{"compound": "pristine α-Al2O3(0001)", "system": "surface Al atom (bonded to 3 O, and to S of the adsorbate; 0.6 Å above the adsorbate-free surface's top heavy atom) beside reacted H2S (split into SH (on Al) and H (on O)), adsorption density 0.73 nm⁻²", "method": "r²SCAN ΔSCF on r²SCAN+rVV10 geometries", "remark": "its lab check passed, but had no case like this; its calibration, in a metal, may not carry over; other products may be lower", "BE(Al 2p3/2) relative to E_vac of the surface prior to adsorption (single-line experimental calibration) [eV]": 78.39}